{"compound": "4H-silicon carbide", "system": "complex formed by Si-site vanadium and a F interstitial defect, 4H polytype, charge +1, Cs symmetry, atom: the defect's F, with 1 C and 1 V as neighbours", "method": "RPBE at r2SCAN's lattice", "remark": "further local modes may be missing", "highest local vibrational mode (LVM) frequency with only this atom allowed to move [cm⁻¹]": 732}
{"compound": "diamond cubic silicon", "space_group": "#227", "system": "complex formed by substitutional Al and substitutional C, charge -1, C3v symmetry, atom: the defect's Al, with 1 C and 3 Si as neighbours", "method": "r2SCAN", "highest local vibrational mode (LVM) frequency with only this atom allowed to move [cm⁻¹]": 342, "middle principal Einstein frequency of the atom with the rest of the lattice held fixed [cm⁻¹]": 322, "lowest principal Einstein frequency of the atom with the rest of the lattice held fixed [cm⁻¹]": 319}